compound	system	functional	remark	result
amorphous InGaZnO4	Zn atom (bonded to 4 O; to 5 O without the defect; 2.50 Å from the defect) at an O vacancy (charge 0; the missing O was bonded to 1 In, 1 Ga and 2 Zn; nearest metals Ga at 1.8 Å, In at 2.3 Å, Zn at 2.5 Å, Zn at 2.5 Å and Zn at 3.2 Å)	r²SCAN	such values missed their lab check; a learned potential made the glass	zinc-67 quadrupolar coupling C_Q 26.4 MHz; η_Q 0.46
amorphous In-Ga-Zn oxide (In:Ga:Zn = 2:1:1)	O atom (of a hydroxyl; neighbours Zn at 2.03 Å (which has 4 O), In at 2.21 Å (5 O), In at 2.38 Å (7 O); H at 0.969 Å; 0.97 Å from the defect) at an O vacancy holding two H (charge +2; as one H on metal and a hydroxyl; the missing O was bonded to 3 In and 1 Zn; nearest metals Zn at 1.8 Å, In at 2.1 Å, In at 2.4 Å, In at 2.4 Å and Ga at 3.8 Å)	HSE06 ΔSCF on r2SCAN geometries	a learned potential made the glass; without the cell's charged background, about 0.2 eV higher per unit of positive charge	O 1s BE shift vs. mean O BE of the defect-free film 1.84 eV